With LAK, we obtain for LiCu₃ in Pm3̄m (remark: doubtful: it includes the strain energy of another functional's geometry) an energy of formation of 0.01 eV per atom.
With r2SCAN, we obtain for In₄AuAg in P4/mbm (2/2 superlattice) an energy of formation of -0.13 eV per atom.
With PBEsol, we obtain for In₂BiYO₆ in P3̄m1 (1/1 superlattice) an energy of formation of -1.99 eV per atom.
With r2SCAN, we obtain for CdCu₂AuSc₄ in R3̄m an energy of formation of -0.43 eV per atom.